DFT results

| crystal | case | theory | remark | result |
|---|---|---|---|---|
| amorphous mixed oxide of indium, gallium and zinc in the atomic proportions 5:1:6 | In atom (bonded to 5 O at 2.06 to 2.21 Å), pristine structure from quench run 5 | r2SCAN | such values missed their lab check, which had only other elements; a learned potential made the glass | C_Q(¹¹⁵In) -137 MHz; asymmetry parameter of the nuclear quadrupole interaction 0.52 |
| amorphous InZnO_x (In/Zn = 5/1) | In atom (bonded to 6 O; to 5 O without the defect; 2.92 Å from the defect) at interstitial H (charge -1; as a hydroxyl; nearest metals In at 2.6 Å, In at 2.6 Å, In at 2.7 Å, Zn at 2.9 Å and In at 2.9 Å) | HSE06 on r2SCAN geometries | such values missed their lab check, which had only other elements; a learned potential made the glass; it may ionize in a larger cell; metals trap two of the electrons, and in HSE06 such forms are almost never as stable as charge +1; includes a lasting rearrangement of the glass | C_Q(¹¹⁵In) -314 MHz |
| amorphous mixed oxide of indium, gallium and zinc in the atomic proportions 4:1:1 | In atom (bonded to 6 O; 3.59 Å from the defect) at an O vacancy holding one H (charge -1; as H on metal; the missing O was bonded to 3 In and 1 Zn; nearest metals In at 1.9 Å, Zn at 2.2 Å, In at 2.3 Å, In at 2.5 Å and Ga at 3.2 Å) | r2SCAN | such values missed their lab check, which had only other elements; a learned potential made the glass; it may ionize in a larger cell; metals trap two of the electrons, and in HSE06 such forms are almost never as stable as charge +1 | C_Q(¹¹⁵In) 195 MHz; asymmetry parameter of the nuclear quadrupole interaction 0.34 |
| amorphous mixed oxide of indium, gallium and zinc in the atomic proportions 10:1:1 | In atom (bonded to 5 O; 3.22 Å from the defect) at an O vacancy (charge 0; the missing O was bonded to 2 In and 1 Ga; nearest metals Ga at 1.5 Å, In at 1.6 Å, In at 2.3 Å, In at 3.2 Å and In at 3.5 Å) | r2SCAN | such values missed their lab check, which had only other elements; a learned potential made the glass | C_Q(¹¹⁵In) -284 MHz; asymmetry parameter of the nuclear quadrupole interaction 0.24 |
| amorphous InGaO_x (In/Ga = 1/5) | In atom (bonded to 5 O; to 4 O without the defect; 3.83 Å from the defect) at interstitial H (charge -1; as H on metal; nearest metals Ga at 1.5 Å, In at 2.5 Å, Ga at 2.8 Å, Ga at 2.9 Å and Ga at 3.2 Å) | HSE06 on r2SCAN geometries | such values missed their lab check, which had only other elements; a learned potential made the glass; usually not the lowest form at this charge | C_Q(¹¹⁵In) -197 MHz |
| amorphous mixed oxide of indium, gallium and zinc in the atomic proportions 2:1:3 | In atom (bonded to 6 O; 3.65 Å from the defect) at an O vacancy holding one H (charge +1; as H on metal; the missing O was bonded to 2 In and 1 Ga; nearest metals In at 2.1 Å, In at 2.3 Å, Ga at 2.7 Å, Zn at 3.0 Å and Ga at 3.2 Å) | HSE06 on r2SCAN geometries | such values missed their lab check, which had only other elements; a learned potential made the glass; includes a lasting rearrangement of the glass | C_Q(¹¹⁵In) 154 MHz |
| amorphous In2O3 | In atom (bonded to 5 O; 3.52 Å from the defect) at an O vacancy holding one H (charge +1; as H on metal; the missing O was bonded to 4 In; nearest metals In at 2.3 Å, In at 2.4 Å, In at 2.5 Å, In at 2.5 Å and In at 3.0 Å) | HSE06 on r2SCAN geometries | such values missed their lab check, which had only other elements; a learned potential made the glass | C_Q(¹¹⁵In) 180 MHz |
| amorphous InZnO_x (In/Zn = 1/3) | In atom (bonded to 5 O; to 6 O without the defect; 2.38 Å from the defect) at an O vacancy holding one H (charge +1; as H on metal; the missing O was bonded to 1 In and 3 Zn; nearest metals Zn at 2.0 Å, Zn at 2.1 Å, In at 2.4 Å, Zn at 2.8 Å and Zn at 3.4 Å) | r2SCAN | such values missed their lab check, which had only other elements; a learned potential made the glass | C_Q(¹¹⁵In) -324 MHz; asymmetry parameter of the nuclear quadrupole interaction 0.69 |
| amorphous In-Ga-Zn oxide (In:Ga:Zn = 3:1:2) | In atom (bonded to 6 O; to 5 O without the defect; 3.57 Å from the defect) at interstitial H (charge -1; as H on metal; nearest metals In at 1.9 Å, In at 2.0 Å, Zn at 2.3 Å, Zn at 2.8 Å and In at 3.2 Å) | HSE06 on r2SCAN geometries | such values missed their lab check, which had only other elements; a learned potential made the glass; usually not the lowest form at this charge | C_Q(¹¹⁵In) -378 MHz |
| amorphous InZnO_x (In/Zn = 2/1) | In atom (bonded to 5 O at 2.05 to 2.27 Å), pristine structure from quench run 3 | r2SCAN | such values missed their lab check, which had only other elements; a learned potential made the glass | C_Q(¹¹⁵In) -211 MHz; asymmetry parameter of the nuclear quadrupole interaction 0.70 |
| amorphous In-Ga oxide (In:Ga = 1:1) | In atom (bonded to 6 O; 2.65 Å from the defect) at interstitial H (charge +1; as a hydroxyl; nearest metals Ga at 2.5 Å, In at 2.7 Å, In at 2.7 Å, Ga at 2.8 Å and In at 3.1 Å) | LAK on r2SCAN geometries | such values missed their lab check, which had only other elements; a learned potential made the glass | C_Q(¹¹⁵In) 199 MHz |
| amorphous InZnO_x (In/Zn = 1/1) | In atom (bonded to 4 O; to 5 O without the defect; 2.35 Å from the defect) at an O vacancy (charge +2; the missing O was bonded to 3 In and 1 Zn; nearest metals In at 2.0 Å, Zn at 2.2 Å, In at 2.4 Å, In at 2.5 Å and In at 3.5 Å) | r2SCAN | such values missed their lab check, which had only other elements; a learned potential made the glass | C_Q(¹¹⁵In) -151 MHz; asymmetry parameter of the nuclear quadrupole interaction 0.74 |